DFT results

Formula	Space group	System	Functional	Remark	Formation energy [eV]
tetragonal CuAgBa2Te2F2	P-4m2, tetragonal	neutral vacancy on the fluorine sublattice (VF) (site 2 of 2), 32-atom cell, from the pure elements	hybrid DFT (HSE06)	doubtful: it includes the strain energy of another functional's geometry	6.30
tetragonal Cd5Se4Te	I-4, tetragonal	neutral vacancy on the selenium sublattice (VSe), 30-atom cell, from the pure elements	DFT (PBEsol)	-	2.69
triclinic Cu6Pt5	P1, triclinic	neutral vacancy on the platinum sublattice (VPt) (site 2 of 5), 33-atom cell, Pt-rich	DFT (PBEsol)	-	1.45
tetragonal HgMgTe2	P-4m2, tetragonal	neutral vacancy on the tellurium sublattice (VTe), 32-atom cell, from the pure elements	DFT (r2SCAN)	-	2.34
trigonal Nb2CSe2	P-3m1, trigonal	neutral vacancy on the niobium sublattice (VNb), 35-atom cell, from the pure elements	PET-OMat-S (machine-learned potential)	doubtful: it includes the strain energy of another functional's geometry	4.70
SrCa2ZnN	P4/mmm	neutral Zn vacancy, 30-atom cell, from the pure elements	BEEF-vdW	doubtful: it includes the strain energy of another functional's geometry	0.71
rhombohedral CaRbCl3	R3c, rhombohedral	neutral calcium antisite on the rubidium site (CaRb), 40-atom cell, from the pure elements	optB88-vdW	doubtful: it includes the strain energy of another functional's geometry	1.86
orthorhombic Zn2SSe	Pmc2_1, orthorhombic	neutral vacancy on the selenium sublattice (VSe) (site 2 of 2), 32-atom cell, from the pure elements	PET-OMat-S (machine-learned potential)	-	3.18
trigonal VMoS3Se	P3m1, trigonal	neutral vacancy on the molybdenum sublattice (v_Mo) (next to 3 S and 3 Se), 36-atom cell, from the pure elements	r²SCAN+D3(BJ)	-	6.12
U3Au3Sn4	I-43d	neutral Sn vacancy, 40-atom cell, from the pure elements	DFT-LDA	not the ground state	2.50
In4As3Sb	Pmm2	neutral F interstitial, 32-atom cell, from the pure elements	DFT (PBEsol)	-	-2.47
KRuTeO6	P312	neutral O vacancy, 27-atom cell, from the pure elements	SevenNet-0 (machine-learned potential)	not the ground state	1.72